Simulation summary

Measurements on Mo2AgLuO8 (scheelite-type, I41/a) find a band gap of 3.08 eV. When Mo2AgLuO8 [P-3m1, #164] is calculated with HSE06, the calculated E_gap is 5.1 eV.

We ran WC on CoRh5 [P4/mmm, #123] and found that its calculated E_gap is 0.0 eV.

When Zr4S2Se5Te [P3m1, #156] ((0001) biaxial strain, ε∥ = +1.5%, ε⊥ = 0) is calculated with r2SCAN+rVV10, the calculated E_gap is 0.0 eV.

When Al2Cd2Se3Te2 [P-3m1, #164] ((0001) in-plane biaxial strain of -1.5%) is calculated with r2SCAN0, the calculated E_gap is 2.7 eV.

We ran HSE06 on AgFe2SbTe4 [Aem2] (+2.4% biaxial strain in the (001) plane, other dimensions held) (remark: doubtful) and found that its calculated E_gap is 0.4 eV.

We ran GFN1-xTB (tight binding) on ReNbZr2S8 [Imm2, #44] (uniaxially strained by -0.75% along [001]) and found that its calculated E_gap is 0.2 eV.

When GaIn3TeS3 [Pm, #6] is calculated with HSE06, the calculated E_gap is 1.8 eV.

We ran r²SCAN on In5Cu2Ag [Cm, #8] ((001) biaxial strain, ε∥ = -2.4%, ε⊥ = 0) and found that its calculated E_gap is 0.0 eV.

When antifluorite Mg2C (uniaxially strained by -2% along [111]) is calculated with M06-HF, the calculated E_gap is 5.3 eV.

We ran r²SCAN on HgCuAgGeTe4 [P1, #1] and found that its calculated E_gap is 0.0 eV.

We ran PBEsol on Zr2TaNbGe2 [Immm] (-1.2% biaxial strain in the (001) plane) and found that its calculated E_gap is 0.0 eV.

We ran HSE06 on Bi3Ba6N2 [I4/mmm, #139] (+2% axial strain along [110] at fixed cross-section) (remark: doubtful: it relaxed to a cell whose proportions differ from the given one's by over 8%) and found that its calculated E_gap is 0.0 eV.

When RuSr2Se4 [I4/mmm, #139] is calculated with HSEsol, the calculated E_gap is 0.0 eV.

When NiPdZn10 [Imm2] (+1.5% uniaxial strain along [010]) is calculated with PBEsol+DMFT, the calculated E_gap is 0.0 eV.

When CoRhV2 [P4/mmm, #123] (cell parameters taken from V2RhPt) is calculated with HISS, the calculated E_gap is 0.0 eV.

When NbScSnBaO6 [R3m, #160] is calculated with PBEsol, the calculated E_gap is 2.1 eV.

When Ni6Ti7 [R-3m, #166] ((0001) in-plane biaxial strain of +0.75%) is calculated with r2SCAN+rVV10, the calculated E_gap is 0.0 eV.

We ran evGW0@PBEsol on PF3 [Ama2, #40] (at 8 gigapascals) and found that its calculated E_gap is 9.6 eV.

We ran PBEsol on Cu4PdSr [P-6m2, #187] ((0001) biaxial strain, ε∥ = +1.5%, ε⊥ = 0) and found that its calculated E_gap is 0.0 eV.

We ran GW (G0W0@r2SCAN) on C14H12F4I2N2 [P21/c, #14] and found that its calculated E_gap is 5.9 eV.

We ran GW (G0W0@HSE06) on CoCaS2O8 [C2/m, #12] (uniaxially strained by -0.5% along [100]) and found that its calculated E_gap is 7.7 eV.

When RbBrCl2 [R-3m, #166] ((0001) in-plane biaxial strain of +1%) is calculated with evGW@r2SCAN, the calculated E_gap is 6.2 eV.

When GaAl2Co4Mn [Pmmm, #47] is calculated with r2SCAN+rVV10 (remark: doubtful), the calculated E_gap is 0.0 eV.

When SnHgSe [P4/nmm, #129] is calculated with HSE06, the calculated E_gap is 0.0 eV.

We ran HSE06 on AsSbSeTe2 [C2, #5] (at 4 gigapascals) and found that its calculated E_gap is 0.0 eV.

We ran MVS on GaMnHfC [P-6m2, #187] (FM state) and found that its calculated E_gap is 0.0 eV.

We ran HSEsol on Na2NiO2 [Immm] (-1.5% biaxial strain in the (100) plane) and found that its calculated E_gap is 3.4 eV.

We ran r²SCAN on Mo10Si6C [P-31m] and found that its calculated E_gap is 0.0 eV.

When α-CF4 [C2/c] is calculated with PBEsol+D3(BJ), the calculated E_gap is 11.6 eV.

When Al5Ga3PAs7 [Pm, #6] (uniaxially strained by -0.8% along [001]) is calculated with HSE06, the calculated E_gap is 1.9 eV.

When CuTi4Al5 [P4/mmm] is calculated with optB88-vdW, the calculated E_gap is 0.0 eV.

We ran HSE06 on Pt2VSSe5 [P3m1, #156] (AFM stacking of FM (0001) layers) and found that its calculated E_gap is 0.0 eV.